GaN, complex formed by a Mg substitutional on Ga and an O substitutional on N, ground-state structure at each charge state q / DFT-HSE06 (remark: not checked against measurements) / lowest eigenvalue of the elastic dipole tensor in charge state 0 (positive for lattice expansion) 2.0 eV / intermediate eigenvalue of the elastic dipole tensor in charge state 0 (positive for lattice expansion) 3.4 eV / largest eigenvalue of the defect force-dipole tensor at charge 0 (positive when the defect expands the lattice) 3.5 eV
gas-phase dissociation GeMe(OMe) → Ge(OMe) + CH3 / CCSD(T)//ωB97X-D3(BJ) (remark: not checked against measurements) / bond strength (BDE, 0 K) 2.80 eV
AlN, complex formed by a Be substitutional on Al and an Al vacancy defect, spin magnetic moments of 2 and 1 μB in charge states +2 and +1, respectively / DD-r2SCAN + one-dimensional multiphonon theory with HSE06 coupling (remark: the same atoms are lower as another defect; such values missed their lab check badly, and real capture can be far faster) / hole capture cross section by direct multiphonon emission at 300 K for the defect in charge state +1 7.1e-19 cm²
third transition state in the aqueous cleavage of the Si-Si bond of SiH2(OH)-Si(SiH3)3 (a cluster model of silicon) by OH⁻, 3 further explicit waters, etchant at 1 mol/L, associative path; at this point: H transfer / B3LYP-D4/C-PCM / length of the Si–Si bond to the leaving group 4.007 Å / abs(ν_imag) 1578 1/cm
surface reaction C5H5* + O* → cyclo[CCHCHCHCH]* + OH* over Mo(110) / rev-vdW-DF2 (remark: this method missed its lab check) / transition-state energy relative to the separately adsorbed reactants 1.51 eV
trigonal Pd₂Al₃ (P3̄m1, no. 164), Pd_Al–V_Al defect complex / RPBE (remark: not checked against measurements; its lowest form is 2 × Al vacancy plus Pd interstitial) / E_bind (2 × Al vacancy and Pd interstitial, energy released on pairing) 0.34 eV
orthorhombic RhSi (Pnma, no. 62), free-standing [010] NW (diameter 1.06 nm), longitudinal transport at 300 K, one 20-atom Rh₁₀Si₁₀ unit per period / RPBE on rescaled r2SCAN geometries (remark: not checked against measurements; partly reconstructed from the ideal cut) / Sharvin conductance at a Fermi-level offset of -0.2 eV 5.61 G₀ / Sharvin conductance at a Fermi-level offset of -0.1 eV 5.67 G₀ / Sharvin conductance at a Fermi-level offset of +0.1 eV 5.70 G₀ / Sharvin conductance at a Fermi-level offset of +0.2 eV 5.47 G₀
L21 Ru₂NbAl / r2SCAN + Boltzmann transport (remark: this method missed its lab check; it has a gap in HSE06, so may be no metal) / electron-phonon resistivity ρ_e-ph at T = 295 K 48.8 μΩ cm / electron-phonon resistivity ρ_e-ph at T = 373 K 58.8 μΩ cm / electron-phonon resistivity ρ_e-ph at T = 673 K 83.8 μΩ cm
disordered RuO2 layer on Ru(0001), with 3.8 OH per nm² (a model of ruthenium's native oxide), reaction [C4H12NSi]* + Ru(tmm)(CO)3 → [C4H12NSi]Ru(tmm)(CO)2* + CO (Ru(tmm)(CO)3 = tricarbonyl(trimethylenemethane)ruthenium) at a full inhibitor layer of bis(dimethylamino)dimethylsilane (bound by SiMe2(NMe2)2 + H* → SiC4H12N* + C2H7N; 1.9 per nm²), 1.57 nm² cell / rev-vdW-DF2//r2SCAN+rVV10 (remark: not checked against measurements; an unconfirmed saddle; its electronic state is in doubt; one patch of a glass that a learned potential made) / saddle-point energy relative to the isolated reactants 1.55 eV / ΔE‡ (from the adsorbed state) 2.02 eV
dissociation of adsorbed CH₃CH₂CH₂ into adsorbed CH₃CH₂CH and H on the Co/Si-terminated CoSi(100) surface / harmonic transition-state theory on optB88-vdW//rev-vdW-DF2 (remark: the same calculation in rev-vdW-DF2 missed its lab check on barriers) / log10 k_f(200 °C) in s⁻¹ 7.8 / log10 k_f(300 °C) in s⁻¹ 8.8 / log10 k_f(400 °C) in s⁻¹ 9.5 / log10 of the site-normalized backward rate constant in s⁻¹ at unit coverages, 300 °C 12.1
a single Rh adatom on Ta(110) / DFT-PBEsol (remark: the same calculation in r2SCAN+rVV10 missed its lab check on metal adatoms) / E_ad, free-atom reference (negative for exothermic adsorption) -7.444 eV
bare RuAl(110), O atom (bonded to C, and to Ru of the surface; one of 2 alike) of intact adsorbed CO2, coverage 1.00 per nm² / r2SCAN ΔSCF on r2SCAN+rVV10 geometries (remark: its lab check passed, but had no case like this) / binding energy E_b of the oxygen 1s level with respect to the Fermi energy after calibration to one experimental line 530.71 eV
step Cu(P(CH₃)₃)* → Cu* + P(CH₃)₃* on the Al-terminated θ-CuAl₂(001) surface / harmonic transition-state theory on RPBE//rev-vdW-DF2 (remark: the surface itself rearranges) / log10 of the site-normalized backward rate constant in s⁻¹ at unit coverages, 300 °C 10.6
tetragonal (P42/nmc) ZrO2 with Ge on 6.25% of the cation sites, clamped to the polar phase's (111) plane at 0% biaxial strain, in its own lowest orientation, one quasi-random Zr30Ge2O64 cell / r2SCAN+rVV10 / crystal density 6.041 g/cm³ / effective frequency of the polar lattice vibrations 232 1/cm
the reaction CH3CO* → CH2CO* + H* on Ru(10-15) / RPBE//rev-vdW-DF2 (remark: not checked against measurements) / energy change of the surface reaction, each species adsorbed on its own 0.03 eV
Cl-covered Si(001)-2×1, neutral Sb atom on Si's site, 2.36 nm² cell / r2SCAN+rVV10 (remark: this method missed its lab check) / ΔE_seg (L9 → L6), <0 favourable 0.00 eV / segregation energy from the ninth atomic layer to the top atomic layer, with that site's Cl gone to the gas as ½ Cl2 (negative if favourable) 0.46 eV
alpha-Al₂O₃, P substitutional on Al, charge 0, atom: P with 3 O at 1.73 Å, part of the defect / r2SCAN ΔSCF (remark: such values missed their lab check, which had only other elements) / P 2p XPS chemical shift vs. P on the Al site (q = +2) -3.89 eV / initial-state contribution to the P 2p core-level shift relative to substitutional P on the Al site in charge state +2 -4.26 eV / core-hole screening contribution to the P 2p binding-energy shift with respect to substitutional P_Al with charge +2 0.37 eV
an O vacancy near the interface of amorphous SiO2 on amorphous InGaZnO4 (model 2), 1.8 Å into the amorphous SiO2 from interface 1, total charge +1, reaction: among the atoms of Si-H-Si, a step that breaks In-O, In-O, Zn-O, O-Si and Si-H and forms In-O, In-O, Si-Si and O-H / DFT-HSE06 (remark: one path at one site in one model; the products have a lower arrangement; not checked against measurements) / reaction energy ΔE_r (E_FS − E_IS) 1.77 eV
amorphous-phase InGaZnO₄, In atom (bonded to 6 O at 2.11 to 2.41 Å), quenched structure 3, no defects / r2SCAN with semicore states (remark: such values missed their lab check, which had only other elements; a learned potential made the glass; the sign means little, as η is near 1) / C_Q(¹¹⁵In) 234 MHz
gaseous Si(nPr)(OMe)3, name: trimethoxy(propyl)silane / ωB97X-D3(BJ) / maximum O-Si-O angle 111 degrees
gaseous Mg(CF3), name: (trifluoromethyl)magnesium / ωB97M-V//ωB97X-D3(BJ) (remark: not checked against measurements) / ionization energy (adiabatic) 7.46 eV
gaseous Ir(C5Me5)(CO)2⁺, doublet, cation of: dicarbonyl(pentamethylcyclopentadienyl)iridium / ωB97X-D3(BJ) / shortest center-to-ligand Ir-C distance 1.927 Å / center-to-ligand d_max(Ir–C) 2.245 Å / bond angle ∠(C–Ir–C) 96 degrees / C-Ir-C5Me5 angle 131 degrees
gas-phase dissociation ZnEt(SH)⁻ → Zn(SH)⁻ + C2H5 / ωB97M-V//ωB97X-D3(BJ) (remark: not checked against measurements) / energy change on dissociation at 0 K 1.18 eV
gas-phase dissociative electron attachment e⁻ + nBuSH → nPr⁻ + CH2SH, parent molecule: 1-butanethiol / r2SCAN-D4//ωB97X-D3(BJ) (remark: not checked against measurements) / thermodynamic threshold (T = 0 K) 3.31 eV
Ta cluster with 6 atoms on W(110), most favorable stacked or standing-up configuration / r2SCAN+rVV10 / shortest Ta-Ta internuclear distance in the cluster 2.65 Å / d_min to surface W 2.62 Å / cluster charge by Bader (QTAIM) partitioning 1.28 e / μ_spin(cluster), Hirshfeld 0.0 μ_B / cluster–support adhesion energy, E_adh (gas-phase cluster fixed in the adsorbed geometry as reference, positive for binding) 24.61 eV
aqueous-phase [CoF(H₂O)₅]2+, singlet state, octahedral geometry / B3LYP-D4/C-PCM with no outer waters / highest harmonic vibrational frequency 3770 1/cm
amorphous indium zinc oxide with an atomic In:Zn ratio of 1:5, O atom (bonded to 4 Zn; to 5 Zn without the defect; 2.98 Å from the defect) at an O vacancy (charge 0; the missing O was bonded to 4 Zn; nearest metals Zn at 1.4 Å, Zn at 1.7 Å, Zn at 2.1 Å, Zn at 2.5 Å and Zn at 3.6 Å) / DFT-r2SCAN (remark: not checked against measurements; a learned potential made the glass; with the core hole its sign may differ) / O 1s XPS binding energy shift (initial-state approximation) referenced to the mean of all O sites in the defect-free film 0.84 eV / initial-state O 1s core-level binding energy shift relative to the same atom in the defect-free structure 0.25 eV
near-interfacial V_O in an amorphous HfO₂/SiO₂ bilayer, both layers amorphous, layer: amorphous HfO₂, distance from interface 1: 5.5 Å, bonded atoms: 3 Hf / DFT-r2SCAN (remark: one site in one model; a lower structure may be missing; the same calculation in HSE06 missed its lab check) / +2/+1 CTL referenced to the VBM of amorphous HfO₂ 2.92 eV
orthorhombic TiSi₂ (Fddd, no. 70), interstitial Ni / optB86b-vdW on r2SCAN geometries (remark: not checked against measurements) / impurity formation energy of Ni with μ_Ni = E_bulk(Ni) 0.47 eV
dissociative ionization of gaseous W(CO)₂ by electron impact to give W(CO) + CO⁺ + 2 e⁻ / CCSD(T)//ωB97X-D3(BJ) (remark: not checked against measurements; a ground state's spin is unsure) / thermodynamic threshold (T = 0 K) 16.09 eV
polar orthorhombic (Pca21) ZrO2 with Sr on 3.12% of the cation sites and compensating vacancies on 1.56% of the O sites, (001) film at -3% biaxial strain, one quasi-random Zr31SrO63 cell, uniform polarization reversal with oxygen crossing the cation planes, through Pbcm / DFT-r2SCAN (remark: not checked against measurements) / polarization switching barrier 105.9 meV per formula unit / E_reversed − E_initial (dopants fixed in place) -0.1 meV per formula unit / half the switched polarization along c 62.4 μC/cm2
N on O's site in amorphous In-Ga-Zn oxide (In:Ga:Zn = 2:2:1), at an O site originally bonded to Ga at 1.79 Å, In at 2.10 Å, In at 2.12 Å / DFT-r2SCAN (remark: a learned potential made the glass; not checked against measurements, and a related check on crystals missed; the RPA puts such levels lower in energy; one site in one model) / E_c − ε(+/−) 0.88 eV